{"formula": "the gas-phase dissociation BCl(NH3) → BCl + NH3", "xc": "ωB97M-V//ωB97X-D3(BJ)", "remark": "not checked against measurements", "ΔE_diss(0 K) [eV]": 0.21}
{"formula": "amorphous SiO2 with 4.1 OH per nm²", "case": "reaction O-H* + O-ZrCl3* → (O)2ZrCl2* + HCl (later ligand exchange; following O-H* + ZrCl4 → O-ZrCl3* + HCl; the grafted Zr is bonded to one O and one OH of the surface), 1.45 nm² cell", "xc": "HSE06-D3(BJ)//r2SCAN+rVV10", "remark": "not checked against measurements; one patch of a glass that a learned potential made", "reaction energy including product desorption [eV]": 0.80, "ΔE_r to the adsorbed product state, prior to desorption [eV]": 0.51, "desorption energy of the volatile product [eV]": 0.29}
{"formula": "gas-phase reaction RuOF4 + N2H4 → RuO(NH2NH)F3 + HF", "xc": "r2SCAN-D4//ωB97X-D3(BJ)", "remark": "the same calculation in ωB97M-V missed its lab check on transition metals' reaction enthalpies", "ΔH of reaction at 298 K [kJ/mol]": -139.2}
{"formula": "a single Cu adatom on W(110) with Bi in a quarter of its top layer", "xc": "DFT (PBEsol)", "remark": "not checked against measurements; the adatom is metastable, as it's lower once it enters or rearranges the surface; probably depends on the cell's size; the added element's arrangement is assumed", "activation energy for adatom exchange with a surface atom [eV]": 0.970}